Calculated properties

CoPSe in P213, cubic, neutral Co on the Se site, 48-site supercell
functional: DFT (PBEsol)
total spin moment per cell: 1 μB
maximum local spin moment: 1.008 μB

AlIn6P6Sb in R3m, rhombohedral, neutral vacancy on the In sublattice (site 3 of 6), 42-site supercell
functional: DFT (PBEsol)
remark: doubtful: it relaxed to a cell whose proportions differ from the given one's by over 8%
total spin moment per cell: 0.555 μB
maximum local spin moment: 0.049 μB

SnCr2Te4 in I41/amd, neutral Sn vacancy, 28-atom cell
functional: DFT (PBEsol)
remark: doubtful: the moment doesn't fit the electron count, so bands are partly filled on this k-mesh
total spin moment per cell: 23.2 μB
maximum local spin moment: 3.094 μB

PdRb2Br4Cl2 in I4/mmm, tetragonal, neutral vacancy on the Cl sublattice, 36-site supercell
functional: DFT (PBEsol)
total spin moment per cell: 1 μB
maximum local spin moment: 0.414 μB

Ga4InAsSb4 in Cm, monoclinic, neutral vacancy on the Ga sublattice (site 2 of 4), 30-site supercell
functional: HSE06 hybrid DFT
remark: doubtful
total spin moment per cell: 0.500 μB
maximum local spin moment: 0.084 μB

6H-ZnS in P63mc, Ta substituting for Zn (site 3 of 3), 1 in 18
functional: PBEsol+SOC
remark: doubtful: the moment doesn't fit the electron count, so bands are partly filled on this k-mesh
total spin moment per cell: 1.509 μB
maximum local spin moment: 0.821 μB
max. abs. orbital moment on a single atom: 0.087 μB

sanmartinite (WZnO4), Si-for-Zn substitution, 1/4 substitution
functional: r2SCAN+rVV10
total spin moment per cell: 2 μB
maximum local spin moment: 0.411 μB

In2CrSbO8 in Cmmm, orthorhombic, Cl-for-O substitution (next to 1 Cr), 1/16 substitution
functional: r2SCAN meta-GGA
total spin moment per cell: 3 μB
maximum local spin moment: 1.674 μB